Calculated properties

When Co(iPr-amd)2 adsorbed on Co/Si-terminated CoSi(100) precovered with 10.2 H per nm² (1.56 nm² cell, iPr-amd: N,N'-diisopropylacetamidinate) is calculated with RPBE//rev-vdW-DF2 (remark: the same calculation in rev-vdW-DF2 missed its lab check on clean surfaces; close to its periodic image, so may depend on the cell's size; may be bound too weakly, as this method favours another spin), the adsorption energy (negative if bound) is 2.20 eV and the change in adsorption energy from the clean surface (positive if weaker) is 2.45 eV.

We ran ωB97M-V/C-PCM//B3LYP-D4 on Si-O bond breaking by HF(aq) in SiO2 modeled as a SiF3-OSiH3 cluster (no extra explicit H2O, [etchant] = 1 M, associative mechanism) (remark: this method missed its lab check; the change with temperature is unreliable) and found that its log10 of the Eyring rate per bond in s⁻¹ (80 °C, 1 mol/L of etchant) is -3.7.

We ran r2SCAN with a full core hole on an O atom (neighbours Ga at 1.82 Å (which has 4 O), In at 2.25 Å (6 O), In at 2.31 Å (6 O), In at 2.39 Å (6 O); 2.19 Å from the defect) at an O vacancy (charge +2; the missing O was bonded to 2 In and 1 Ga; nearest metals In at 2.0 Å, In at 2.3 Å, Ga at 2.5 Å, In at 3.1 Å and In at 3.4 Å) in amorphous InGaZnO_x (In/Ga/Zn molar ratio 2/1/1) (convolved with a 1 eV broadening function, energies calibrated on the observed peak of ZnO) (remark: such values missed their lab check; a learned potential made the glass; includes a lasting rearrangement of the glass) and found that its onset of the O K-edge absorption (where the cross-section reaches 0.25 Mb) is 531.94 eV, its centroid of the O K-edge absorption (over 528 to 548 eV) is 538.08 eV, its peak energy of the O K-edge absorption (1st of 2 peaks) is 533.6 eV and its peak energy of the O K-edge absorption (2nd of 2 peaks) is 538.4 eV.

We ran r2SCAN+rVV10 on the band of the skeletal bend at C bonded to three C and Hf (mixed with the C-C stretch of CH3 bonded to C; the higher in wavenumber of 2 such; 2 modes per cell) at the reacting site after the step O-H* + Hf(MeCp)2Me(OMe) → O-Hf(MeCp)Me(OMe)* + MeCpH on low-cristobalite SiO2(101) (single-silanol coverage: 4.9 nm⁻²) (slab model with a cell area of 1.6 nm²) (remark: such values missed their lab check in r2SCAN+rVV10; the product may have lower forms) and found that its harmonic wavenumber of the band's lowest mode is 639 cm-1 and its harmonic wavenumber of the band's highest mode is 645 cm-1.

When the Mg-H pair (Mg_{Al}–H_{i}) in θ-aluminum(III) oxide (charge 0, C1 symmetry, local vibrational mode: the 2nd highest of 2, a bend or wag of H across its bond to O) is calculated with RPBE at r2SCAN's lattice, the harmonic wavenumber is 1242 cm-1.

When the reaction SiCl3OC(CH3)(CHC(CH3)(O))* → acac* + SiCl3* on Sc/Si-terminated ScSi(010) (axes c < a < b) (acac: acetylacetonate) is calculated with rev-vdW-DF2 (remark: not checked against measurements; a lower, chelated state may have been missed), the reaction energy (each species adsorbed separately) is -1.69 eV.

We ran DFT (PBEsol) on tin(IV) oxide in #136 (rutile-type, [110] uniaxial tension, all other stress components relaxed) (remark: not checked against measurements; in r2SCAN an instability sets in before the peak) and found that its engineering tensile strain at the peak stress is 15 %.

When the reaction Si3H8* → SiH3SiH2* + SiH3* on Si-terminated IrSi(011) (axes b < a < c) precovered with 4.4 PF3 per nm² (periodic surface cell of 1.57 square nanometres) is calculated with optB88-vdW//rev-vdW-DF2 (remark: the same calculation in rev-vdW-DF2 missed its lab check on clean surfaces' barriers; it binds differently on the clean surface; the clean surface's value is doubtful; further bonds break past the saddle), the energy of the transition state less that on the clean surface, both relative to the gas is 1.70 eV.

We ran PBEsol on r2SCAN geometries on vacancy-mediated In diffusion in hafnium(III) nitride in #225 (Hf sublattice, paired with V_Hf, rich limits at the elemental references or the onset of spontaneous vacancy formation, other compounds not considered) (remark: the same calculation in r2SCAN missed its lab check; diffusion in real samples may be far faster) and found that its activation energy of diffusion with equilibrium vacancies (Hf-rich) is 6.45 eV and its activation energy of diffusion with equilibrium vacancies (N-rich) is 4.55 eV.

We ran ωB97X-D3(BJ) on gaseous Nb(SiMe3)Cl4 (name: tetrachloro(trimethylsilyl)niobium) and found that its largest Cl-Nb-Si angle is 115 degrees.

We ran RPBE on rescaled PBEsol geometries on the step along [1-10] on the (110) surface of Rh in Fm-3m (unreconstructed, one layer high, from the vicinal (3 3 -1) surface with terraces 5.7 Å wide) (remark: such dipoles came out smaller than the few measured ones) and found that its step dipole moment per period (positive if it lowers the work function) is -0.069 D.

When gaseous GaEtCl (name: chloro(ethyl)gallium) is calculated with G0W0@ωB97X-D3(BJ)//ωB97X-D3(BJ) (remark: not checked against measurements), the binding energy of occupied level 13 (counted from the highest, with levels of like energy grouped) is 24.6 eV, the binding energy of occupied level 14 (counted from the highest, with levels of like energy grouped) is 26.4 eV and the binding energy of occupied level 15 (counted from the highest, with levels of like energy grouped) is 26.6 eV.